WMoAl10 (P312), Sn substituting for Al (site 3 of 5), 1 in 30 by PBEsol (remark: doubtful: it includes the strain energy of another functional's geometry) => substitutional energy 1.01 eV
B2 ruthenium aluminide (Pm3̄m), substitutional Ge on the Al site, 1 in every 16 substituted by revTPSS (remark: doubtful: it includes the strain energy of another functional's geometry) => substitutional energy 0.06 eV
VW₃Ge₂Si₆ (C2/m), substitutional As on the Si site (next to 1 Ge, 4 Si, 3 V and 2 W), 1 in every 18 substituted by PET-OMat-S (machine-learned potential) => substitutional energy 0.54 eV
MgCdZn₆O₈ (Cm), substitutional P on the O site (site 2 of 6), 1 in every 16 substituted by r2SCAN => substitutional energy 4.73 eV
Hf₂Zr₂C₃N (R3̄m), substitutional Bi on the Hf site, 1 in every 8 substituted by PBEsol => substitutional energy 6.85 eV
ordered Ge₀.₄Si₀.₆ (Cm), substitutional P on the Si site (next to 1 Ge and 3 Si), 1 in every 18 substituted by PET-MAD-S 1.6 (machine-learned potential) => substitutional energy 0.15 eV
Nb₄NiSi (P4/mcc), substitutional Cu on the Ni site, 1 in every 4 substituted by RPBE (remark: doubtful: it includes the strain energy of another functional's geometry) => substitutional energy 0.87 eV
Chevrel-phase lanthanum molybdenum sulfide, substitutional Br on the S site (4-fold site), 1 in every 16 substituted by r2SCAN+SOC (remark: doubtful: it includes the strain energy of another functional's geometry) => substitutional energy 0.55 eV